compound	symmetry	case	method	energy of formation [eV/atom]
rhombohedral LiY2CuSe4	R3m	-	DFT-r2SCAN	-1.69
YPtAlO5	Pbam	-	DFT-r2SCAN	-2.50
chalcopyrite magnesium germanium diarsenide	-	-	DFT-r2SCAN	-0.36
cubic Na7O(O2)(PO4)	P2_13	-	DFT-r2SCAN	-1.77
rhombohedral CsSc4SiTe4	R-3m	-	r2SCAN+rVV10	-1.29
Hg26O25(O3)	C2	-	DFT-HSE06	-0.24
orthorhombic Cs4KBiTaO3	Pca2_1	without spin polarization	r2SCAN+rVV10	-1.61
rhombohedral Hf3BN	R-3m	-	DFT-r2SCAN	-1.13
monoclinic AgCuU2V2O12	P2_1/c	-	DFT-r2SCAN	-2.48
hexagonal NdIrIn	P-62m	-	DFT-r2SCAN	-0.75
NaLi6CaCo10Al12	P4mm	-	DFT-r2SCAN	-0.34
trigonal Pd5Cu12As6	P31m	-	DFT-r2SCAN	-0.07
rhombohedral Ca8PoS7	R-3m	-	DFT-r2SCAN	-2.33
tetragonal Pr6Pt4Sn3	I4/mcm	-	DFT-r2SCAN	-1.03
Co2Ta5O14	P42/mnm	-	DFT-r2SCAN	-2.72
hexagonal EuAl3	P6_3/mmc	-	DFT-r2SCAN	-0.35
monoclinic C3Bi2Se2	C2/m	without spin polarization	DFT-r2SCAN	-0.14
NiNb7V7AsO32	P1	-	r2SCAN+U	-2.63
orthorhombic La5CeTaN8	Immm	-	DFT-r2SCAN	-1.45
BiAsO3	P21/c	-	r2SCAN+rVV10	-1.40
rhombohedral molybdenum tetraboride	R-3m	-	DFT-r2SCAN	-0.22
monoclinic Nb3W2Si3C	C2/m	-	r2SCAN+rVV10	-0.49
cubic CaYPd6B	F-43m	-	DFT-r2SCAN	-0.80
tetragonal Hf4SbTe	P4/nmm	-	DFT-r2SCAN	-0.44